Calculated properties

At the HSE06 hybrid DFT level, W on Y's site in rhombohedral YOF in R-3m shows a d_min(W–O), q = -1 of 1.93 Å, an off-center displacement of W (charge state -1) of 0.98 Å, a d_min(W–O), q = -2 of 2.04 Å and an off-center displacement of W (charge state -2) of 1.02 Å.

According to rev-vdW-DF2, the reaction 2 NH* → NH2* + N* on Mo/N-terminated β-Mo2N(001) (remark: not checked against measurements) has a reaction energy at infinite separation of the adsorbed species of 0.21 eV.

At the r2SCAN meta-GGA level, an O atom (neighbours Ga at 1.87 Å (which has 4 O), In at 2.10 Å (3 O), In at 2.22 Å (6 O), In at 2.56 Å (6 O); 4.02 Å from the defect) at an O vacancy holding one H (charge 0; as H on metal; the missing O was bonded to 2 In and 2 Ga; nearest metals Ga at 1.9 Å, Ga at 2.1 Å, In at 2.2 Å, In at 2.6 Å and Ga at 3.4 Å) in amorphous In-Ga oxide (In:Ga = 2:1) (remark: a learned potential made the glass; it may ionize in a larger cell; this form is never the stable one in HSE06) shows a s-orbital spin population in the atom's PAW sphere of 0.005 electrons and an α minus β p-electron population in the atom's PAW sphere of 0.043 electrons.

At the DFT-LDA level, a rutile TiO₂ supercell (8 formula units) with 1 Al and 1 Ta substituting for Ti atoms (monodomain (001) epilayer, 0% biaxial strain, most stable arrangement identified, sp. gr. Cm, ideal rutile crystal axes a ≤ b, constant-strain conditions at 0 K) (remark: the same calculation in r2SCAN+rVV10 missed its lab check; the cell is polar, so this may be a frozen ferroelectric's response; undoped rutile TiO2 comes out much too soft) shows an orientationally averaged static dielectric constant of 105, a total (electronic + ionic) out-of-plane dielectric constant of 92.6, a static dielectric constant ε_0 in the a direction of 112, a static ε_r along b of 112 and a static relative permittivity along the c axis of 92.6.

At the ωB97M-V//r2SCAN+rVV10 level, the reaction N-H* + Ru(dmpd)2 → N-Ru(dmpd)* + Hdmpd (Ru(dmpd)2 = bis(2,4-dimethylpentadienyl)ruthenium) on NH₂/NH-terminated amorphous Si₃N₄ (4.3 NH₂/nm², 4.3 NH/nm²) (A = 1.16 nm² per cell) (remark: not checked against measurements; its edge-sharing tetrahedra may be unusually reactive; one patch of a glass that a learned potential made; the slab has a lower form) shows a reaction energy from the separated reactants to the adsorbed products of -0.02 eV, an E(separated products) − E(separated reactants) of 1.28 eV, a reaction energy from the separated reactants to the separated products, with the surface annealed of 1.14 eV and a desorption energy of the gaseous by-product of 1.29 eV.

At the ωB97M-V//PBE0-D3(BJ) level, the gas-phase reaction Al(CH3CH(CH2)CH3)2(N(CH3)2) → Al(CH3CH(CH2)CH3)(CH3CHCH2)(N(CH3)2) + CH3 (remark: not checked against measurements) shows a Δ_rH(298 K) of 336.6 kJ/mol.

According to r2SCAN+rVV10, polar Pca2₁ HfO₂ containing Er on 12.5% of cation sites together with compensating O-site vacancies on 3.12% of O sites (stress-free, one Hf₂₈Er₄O₆₂ SQS, homogeneous ferroelectric reversal along the tetragonal-mediated path) (remark: this method missed its lab check; real films switch at far lower fields) has an intrinsic coercive field from the maximum slope of the switching path, forward of 9.8 MV/cm and an intrinsic coercive field from the maximum slope of the switching path, backward of 3.2 MV/cm.

According to ωB97M(2)//PBE0-D3(BJ), gaseous [WBr5]2 (remark: a ground state's spin is unsure) has a broken-symmetry singlet–triplet energy difference, E(BS singlet) − E(triplet) of 0.8 kJ/mol.

At the scalar-relativistic r2SCAN level, the W + Os system (two neutral atoms in free space) (lowest-energy electronic solution found, classical scattering integral over the repulsive part of the pair potential, Os impact on W at rest, energy as E_lab) (remark: not checked against measurements) shows a S_n at 203 eV of 511 eV Å², a S_n at 610 eV of 1070 eV Å², a S_n at 2035 eV of 2180 eV Å² and a S_n at 6104 eV of 3900 eV Å².

According to HSE06-D3(BJ)//r2SCAN+rVV10, the reaction O-H* + Hf(MeCp)2Me(OMe) → O-Hf(MeCp)2(OMe)* + CH4 (Hf(MeCp)2Me(OMe) = methoxo(methyl)bis(methylcyclopentadienyl)hafnium) at a full inhibitor layer of bis(dimethylamino)dimethylsilane (bound by SiMe2(NMe2)2 + H* → SiC4H12N* + C2H7N; 1.7 per nm²) on amorphous HfO₂ surface with an OH density of 6.7 nm⁻² (A = 1.19 nm² per cell) (remark: not checked against measurements; a surface atom is drawn up, over an unknown barrier; an unconfirmed saddle; one patch of a glass that a learned potential made) has a saddle-point energy relative to the isolated reactants of 1.46 eV, an E_TS − E_IS, with the adsorbed state as initial state (IS) of 2.30 eV and a shift of the transition-state energy by the inhibitor, inhibited less uninhibited surface, each at its best site of 2.12 eV.

According to r2SCAN meta-GGA, a free-standing 0.69 nm thick (110) film of PtAl in P213 (12 atomic layers, both faces Al-terminated and cut 0.65 Å above the next Al/Pt layer, 300 K, current along [001]) (remark: not checked against measurements) has a width-normalized ballistic conductance at ΔE_F = -0.2 eV of 4.55 G₀/nm, a width-normalized ballistic conductance at ΔE_F = -0.1 eV of 4.40 G₀/nm, a width-normalized ballistic conductance at ΔE_F = +0.1 eV of 4.63 G₀/nm and a width-normalized ballistic conductance at ΔE_F = +0.2 eV of 4.12 G₀/nm.

According to r2SCAN meta-GGA, a Ga atom (bonded to 4 O; 3.08 Å from the defect) at an O vacancy holding one H (charge -1; as H on metal; the missing O was bonded to 1 In and 2 Ga; nearest metals In at 1.6 Å, Ga at 1.7 Å, Ga at 2.0 Å, Zn at 3.4 Å and In at 3.8 Å) in amorphous In-Ga-Zn-O (In:Ga:Zn = 1:2:1) (remark: not checked against measurements; a learned potential made the glass; metals trap two of the electrons, and in HSE06 such forms are almost never as stable as charge +1; without the cell's charged background, about 0.2 eV higher per unit of positive charge; with the core hole its sign may differ) has a Ga 1s binding energy shift in the initial-state approximation, relative to the Ga mean in the pristine film of -0.03 eV and a Ga 1s binding energy shift in the initial-state approximation, relative to the same atom without the defect of 0.12 eV.